SnNbSe$_{2}$ (space group P-6m2); r²SCAN; reflection dip wavelength λ$_{dip}$: 550 nm; reflectance at the dip: 39 %
ScZr$_{3}$P$_{4}$ (space group P2/c); r²SCAN; reflection dip wavelength λ$_{dip}$: 600 nm; reflectance at the dip: 33 %
ordered Sr$_{0.25}$Ca$_{0.75}$Ag (space group P4/mmm); r²SCAN; reflection dip wavelength λ$_{dip}$: 690 nm; reflectance at the dip: 51 %
CaPtSb (space group P-6m2); r²SCAN; reflection dip wavelength λ$_{dip}$: 730 nm; reflectance at the dip: 35 %
V$_{2}$CrMn (space group P4/mmm); r²SCAN; reflection dip wavelength λ$_{dip}$: 730 nm; reflectance at the dip: 48 %
Ta$_{2}$Se$_{2}$S (space group P2$_{1}$/m); r²SCAN; reflection dip wavelength λ$_{dip}$: 700 nm; reflectance at the dip: 31 %
KRu$_{2}$P$_{2}$ (space group I4/mmm); r²SCAN; reflection dip wavelength λ$_{dip}$: 670 nm; reflectance at the dip: 28 %
Ca$_{4}$Mg$_{3}$Cu (space group P4/mmm); r²SCAN; reflection dip wavelength λ$_{dip}$: 520 nm; reflectance at the dip: 55 %
HfTiZnC (space group R3m); r²SCAN; reflection dip wavelength λ$_{dip}$: 540 nm; reflectance at the dip: 38 %
Sc$_{3}$Ru$_{2}$Zn (space group P4/mmm); r²SCAN; reflection dip wavelength λ$_{dip}$: 390 nm; reflectance at the dip: 39 %
ScGe (space group Cmcm); r²SCAN; reflection dip wavelength λ$_{dip}$: 390 nm; reflectance at the dip: 41 %
LaMg5Ir2 (space group Immm); r²SCAN; reflection dip wavelength λ$_{dip}$: 440 nm; reflectance at the dip: 50 %